We ran DFT (PBE) on neutral Nb_Mo in NbMo (Cmmm, orthorhombic) (32-atom cell) and found that its DOS within ~0.4 eV of EF is 0.725 states/eV per atom.

When a sheet of ZrNCl (R-3m) (1 layer) is calculated with PBE+D3(BJ), the cleaving energy is 0.3 J m-2.

When Cl substituting for N (next to 4 Hf and 2 Ti) in Hf2ZrTiN4 (Pmmm) (1 in 16) is calculated with MACE-MPA-0 (machine-learned potential), the substitution energy is 4.5 eV.

When YTaMo2W2 (Imm2, orthorhombic) is calculated with MACE-MPA-0 (machine-learned potential), the incompressibility is 193 GPa.

When the (100) matlockite PbFCl surface (8.1 Å film) is calculated with DFT (PBEsol), the mean distance to the closest neighbouring atom is 2.509 Å, the slab thickness d between the centres of the outermost atoms is 6.234 Å and the separation of the closest pair of atoms is 2.272 Å.

When the (0001) surface of HfC (P63/mmc) (11.6 Å film) is calculated with DFT (PBE), the electron affinity is 3.6 eV.

We ran DFT (PBE) on a neutral In vacancy in beta-InSe (P63/mmc) (32-atom cell) and found that its calculated ε(lowest unoccupied) − ε(highest occupied) is 0.000 eV.

We ran DFT (PBE) on the (110) WMoGe2Si2 surface (C2/m, monoclinic) (6.1 Å film) and found that its surface energy σ is 1.8 J m-2.

We ran PBE+D3(BJ) on Mo_W in NbWS2Se2 (P-6m2, hexagonal) (1 in 4) and found that its cell length a is 3.275 Å, its cell parameter along the c axis is 12.39 Å, its average bond length at the dopant site (6 nearest neighbors) is 2.436 Å and its per-atom volume change ΔV/V0 is -0.059 %.

When TiNbGe2Si2 (C2, monoclinic) is calculated with DFT (PBEsol) (remark: doubtful: it includes the strain energy of another functional's geometry), the formation energy from the elements is -0.5 eV per atom.

When ZrPbGeSiO8 (I-4, tetragonal) is calculated with DFT-LDA (remark: doubtful: it includes the strain energy of another functional's geometry), the enthalpy of mixing ΔH_mix from the I-4 end members Zr2GeSiO8 and Pb2GeSiO8 is -6.106 meV per atom.

When BaSrZr2O6 (Imm2, orthorhombic) is calculated with rigid-ion Morse (force field), the cell volume per atom is 15 Å3/atom.

When Li_Mg in Mg2CoO4 (Fd-3m, cubic) (1 in 8) is calculated with r2SCAN meta-GGA (remark: doubtful), the total spin moment ms of the cell is 0.000 μ_B and the highest spin moment of any atom is 3.130 μ_B.

When neutral Vac_S (site 1 of 5) in CdZn5S5Se (P3m1, trigonal) (36-atom cell, from the pure elements) is calculated with DFT (PBE), the formation energy E_f is 3.5 eV.

When I_Te (site 1 of 5) in BiSb3SeTe5 (Cm, monoclinic) (1 in 15) is calculated with PBE+D3(BJ), the calculated ε(lowest unoccupied) − ε(highest occupied) is 0.000 eV.

We ran DFT (PBEsol) on the (11-20) NiAs-type chromium monoantimonide surface (7.9 Å film) and found that its surface energy σ is 1.3 J m-2.